* wurtzite GaN (space group P63mc), interstitial Ru, charge 0: r²SCAN (remark: the ground state's spin is unsure) net atomic charge from Bader analysis for one N atom 1.8 Å from the center of the defect -1.29 e, net atomic charge from Bader analysis for one N atom 2.2 Å from the center of the defect -1.59 e, Ga Bader charge (mean of 2 atoms, 2.2 Å from defect centre) 1.34 e, net atomic charge from Bader analysis for one N atom 2.3 Å from the center of the defect -1.59 e, net atomic charge from Bader analysis for one Ga atom 2.5 Å from the center of the defect 1.60 e, net atomic charge from Bader analysis for one Ga atom 2.6 Å from the center of the defect 1.60 e
* Cl-passivated Ge(001)-(2×1), reaction SiH3(g) + Cl* → SiH3Cl(g) (abstraction by a radical) at a surface Sn atom next to Ge, 2.56 nm² cell: HSE06-D3(BJ)//r²SCAN+rVV10 with a ωB97M-V cluster correction (remark: r2SCAN+rVV10 missed its lab check on barriers; no saddle was found) overall reaction barrier, maximum energy rise from any state to a subsequent state, including product desorption 0.33 eV
* the gas-phase insertion SiH(CH3)3 + GeH2 → CH3GeH2SiH(CH3)CH3: r²SCAN-D4//ωB97X-D3(BJ) ΔrH(298 K) -169.4 kJ mol⁻¹
* Ge, Al_Ge–S_Ge pair, at the measured lattice, charge +1, atom: Al with 1 S at 2.44 Å and 3 Ge at 2.45 to 2.46 Å, part of the defect: r²SCAN ΔSCF (remark: such values missed their lab check, which had only other elements; one k-point can split like atoms by about 0.3 eV) Al 2p core-level shift with respect to Al_Ge in the -1 charge state 1.27 eV, Al 2p BE shift due to initial-state effects, relative to the Al-on-Ge defect at q = -1 1.19 eV, final-state relaxation contribution to the Al 2p BE shift (reference: Al on the Ge sublattice at charge -1) 0.08 eV
* Zr (space group P6_3/mmc), Li_Zr: optB86b-vdW on r²SCAN geometries (remark: not checked against measurements) solution energy of Li relative to bulk Li 0.69 eV
* transition state for conversion of MoF6 and PH3 into Mo(PH2)F5 and HF by homogeneous vapor-phase protonolysis, singlet path: ωB97X-D3(BJ) breaking molybdenum–fluorine bond distance 2.15 Å, breaking-bond Mo-F MBO 0.50, breaking hydrogen–phosphorus bond distance 1.60 Å, breaking-bond H-P MBO 0.60, r(Mo–P) for the bond being formed 2.52 Å, Mayer bond order between the bond-forming Mo and P atoms 0.96
* Mo at the (11-21)[1-100] symmetric tilt grain boundary in hcp Ru, substituting for Ru, 4.77 solute atoms per nm²: r²SCAN + Landauer transport (remark: this method missed its lab check on pure metals' clean boundaries; may not be converged) change in specific resistance relative to the clean grain boundary 0.087 fΩ m², RA product 0.483 fΩ m², mean electron reflection probability 43.1 %, Landauer conductance per unit area 0.8936 ×10¹⁵ S/m²
* amorphous In-Ga-Zn oxide (In:Ga:Zn = 1:4:1), Ga atom (bonded to 5 O; 3.66 Å from the defect) at interstitial H (charge +1; as a hydroxyl; nearest metals Ga at 2.4 Å, Ga at 2.4 Å, Ga at 2.8 Å, Zn at 3.0 Å and Ga at 3.1 Å): r²SCAN (remark: such values missed their lab check; a learned potential made the glass) ⁷¹Ga NMR quadrupolar coupling parameter C_Q 19.1 MHz, asymmetry parameter η of the electric field gradient tensor 0.15